First-principles data

| compound | system | theory | remark | segregation energy at the most stable site, relative to the most stable site in bulk Rh (negative = bound) [eV] |
|---|---|---|---|---|
| F solute at the fcc Rh Σ3 (111)[1$\bar{1}$0] STGB (coherent twin) | GB solute coverage = 1.33 atoms nm⁻² | DFT (r2SCAN) | this method missed its lab check | -0.17 |